Computed values

At the r2SCAN+rVV10+SOC level, CdGe2Br6 (space group C2/m) shows a calculated E_gap of 2.74 eV. According to DFT-HSE06, HfZrCuIn (space group I4/mmm) (at 15 GPa) has a calculated E_gap of 0.00 eV. According to DFT-PBEsol, Co2AlGe2 (space group P-3m1, no. 164) (under biaxial strain of -2% in the (0001) plane) has a calculated E_gap of 0.00 eV. At the r2SCAN+rVV10 level, In3GaSe2S2 (space group Cm) shows a calculated E_gap of 1.63 eV. According to DFT-HSE06, Ga5N2As3 (space group I-4m2, no. 119) has a calculated E_gap of 0.84 eV. According to HLE16, KBiO2 (space group C2/c) has a calculated E_gap of 2.81 eV. At the HLE17 level, In2SeI4 (space group I4/mmm, no. 139) shows a calculated E_gap of 1.27 eV. According to DFT-HSE06, YScAu2Ge2 (space group P3m1) has a calculated E_gap of 0.00 eV.